Computed values

Ir2Co (C2/m, no. 12), (001) surface plane, slab thickness = 12.0 Å by LDA -> density of states within about 0.2 eV of the Fermi level 1.461 states/eV per atom, spin polarisation near the Fermi level -3.66 %, largest spin moment on one atom 1.387 μB
LaRuSn (C2/m, no. 12), (001) surface plane, slab thickness = 5.0 Å by PET-OMAD-S (machine-learned potential) -> surface energy 0.67 J/m2
Cd3HgSSe3 (Amm2) by r2SCAN -> mean distance from Hg to its 4 nearest neighbours 2.644 Å
Cd3ZnS2Te2 (P3m1), neutral Zn vacancy, 32-atom cell by LDA -> calculated gap between filled and empty levels 0.000 eV
Ir2CoZn, (100) surface slab, thickness: approx. 9 Å by r2SCAN (remark: doubtful) -> density of states within about 0.2 eV of the Fermi level 0.749 states/eV per atom, spin polarisation near the Fermi level -26.64 %, largest spin moment on one atom 2.009 μB
ordered Sc3In0.5Ga0.5 (P4/mmm, no. 123), substitutional Li impurity at the Ga site, site fraction 1/4 by r²SCAN+SOC -> substitution energy 2.25 eV
Ti3In3Al2, (10-10) film, about 13 Å thick (on the ordered crystal's own axes) by r2SCAN -> work function 3.94 eV
ordered FeGa0.5Al0.5 (Fm-3m, no. 225), neutral Al antisite on the Ga site, periodic cell with 32 atoms by PBEsol -> density of states within about 0.4 eV of the Fermi level 1.124 states/eV per atom, spin polarisation near the Fermi level -54.58 %, net spin moment of the cell 10.3 μB, largest spin moment on one atom 0.886 μB